Calculated properties

scalar-relativistic CCSD(T) predicts that an isolated neutral Al–Y atom pair (lowest-lying state found, central collision (b = 0), energy in the centre-of-mass frame) (remark: not checked against measurements) has a distance of closest approach at 1000 eV of 0.507 Å and a distance of closest approach at 3000 eV of 0.332 Å.
scalar-relativistic ωB97M-V gives an isolated neutral Li–Cd atom pair (lowest-lying state found, central collision (b = 0), energy in the centre-of-mass frame) (remark: not checked against measurements) a distance of closest approach at 1 eV of 2.028 Å, a distance of closest approach at 3 eV of 1.698 Å, a distance of closest approach at 10 eV of 1.314 Å, a distance of closest approach at 30 eV of 1.016 Å, a distance of closest approach at 100 eV of 0.741 Å and a distance of closest approach at 300 eV of 0.513 Å.
scalar-relativistic MP2 predicts that an isolated neutral Ga–As atom pair (lowest-lying state found, central collision (b = 0), energy in the centre-of-mass frame) (remark: not checked against measurements) has a distance of closest approach at 1 eV of 1.761 Å, a distance of closest approach at 3 eV of 1.660 Å, a distance of closest approach at 10 eV of 1.477 Å, a distance of closest approach at 30 eV of 1.258 Å, a distance of closest approach at 100 eV of 1.004 Å and a distance of closest approach at 300 eV of 0.798 Å.
scalar-relativistic MP2 gives an isolated neutral H–Au atom pair (lowest-lying state found, central collision (b = 0), energy in the centre-of-mass frame) (remark: not checked against measurements) a distance of closest approach at 1000 eV of 0.2259 Å and a distance of closest approach at 3000 eV of 0.1319 Å.
scalar-relativistic Hartree-Fock predicts that an isolated neutral Cl–Tl atom pair (lowest-lying state found, central collision (b = 0), energy in the centre-of-mass frame) (remark: not checked against measurements; lacks spin-orbit coupling, which matters here) has a distance of closest approach at 1 eV of 1.899 Å, a distance of closest approach at 3 eV of 1.817 Å, a distance of closest approach at 10 eV of 1.642 Å, a distance of closest approach at 30 eV of 1.410 Å and a distance of closest approach at 100 eV of 1.113 Å.
scalar-relativistic PBE0 predicts that an isolated pair of neutral Ir and Au atoms (lowest electronic state found, head-on collision, by centre-of-mass energy) (remark: not checked against measurements; lacks spin-orbit coupling, which matters here) has a distance of closest approach at 1 eV of 1.997 Å, a distance of closest approach at 3 eV of 1.907 Å, a distance of closest approach at 10 eV of 1.732 Å, a distance of closest approach at 30 eV of 1.519 Å and a distance of closest approach at 100 eV of 1.259 Å.
scalar-relativistic Hartree-Fock gives an isolated neutral Na–Y atom pair (lowest-lying state found, central collision (b = 0), energy in the centre-of-mass frame) (remark: not checked against measurements) a distance of closest approach at 1000 eV of 0.4819 Å and a distance of closest approach at 3000 eV of 0.3137 Å.
scalar-relativistic MP2 gives an isolated neutral Pd–Ba atom pair (lowest-lying state found, central collision (b = 0), energy in the centre-of-mass frame) (remark: not checked against measurements; less sure, as one determinant describes the pair poorly) a distance of closest approach at 1000 eV of 0.725 Å.
scalar-relativistic ωB97M-V predicts that an isolated neutral Br–Mo atom pair (lowest-lying state found, central collision (b = 0), energy in the centre-of-mass frame) (remark: not checked against measurements) has a distance of closest approach at 1 eV of 1.877 Å, a distance of closest approach at 3 eV of 1.802 Å, a distance of closest approach at 10 eV of 1.636 Å, a distance of closest approach at 30 eV of 1.415 Å, a distance of closest approach at 100 eV of 1.140 Å and a distance of closest approach at 300 eV of 0.885 Å.
scalar-relativistic Hartree-Fock predicts that an isolated pair of neutral Sr and Xe atoms (lowest electronic state found, head-on collision, by centre-of-mass energy) (remark: not checked against measurements) has a distance of closest approach at 1 eV of 3.011 Å, a distance of closest approach at 3 eV of 2.532 Å, a distance of closest approach at 10 eV of 2.094 Å, a distance of closest approach at 30 eV of 1.714 Å, a distance of closest approach at 100 eV of 1.307 Å and a distance of closest approach at 300 eV of 0.981 Å.
scalar-relativistic Hartree-Fock gives an isolated pair of neutral Cl and Rh atoms (lowest electronic state found, head-on collision, by centre-of-mass energy) (remark: not checked against measurements) a distance of closest approach at 1000 eV of 0.558 Å and a distance of closest approach at 3000 eV of 0.3816 Å.
scalar-relativistic MP2 gives an isolated neutral C–Ca atom pair (lowest-lying state found, central collision (b = 0), energy in the centre-of-mass frame) (remark: not checked against measurements) a distance of closest approach at 1 eV of 1.614 Å, a distance of closest approach at 3 eV of 1.425 Å, a distance of closest approach at 10 eV of 1.169 Å, a distance of closest approach at 30 eV of 0.948 Å, a distance of closest approach at 100 eV of 0.729 Å and a distance of closest approach at 300 eV of 0.522 Å.